Within optB88-vdW//rev-vdW-DF2, atomic N adsorbed on Ir(111) precovered with 2.9 CH2CHCH2 per nm² (1.03 nm² cell) (remark: the same calculation in rev-vdW-DF2 missed its lab check on clean surfaces) is found to have an E$_{form}$ using NH$_{3}$ gas and H$_{2}$ gas as references of 0.42 eV and an adsorption energy difference from the bare surface (positive if weaker) of -0.10 eV.
Within rev-vdW-DF2, cyclo[C(CH3)(O)CHCCHCH] adsorbed on Rh(100) (remark: this method missed its lab check) is found to have a formation energy relative to CH$_{4}$(g), H$_{2}$O(g) and H$_{2}$(g) of 5.52 eV.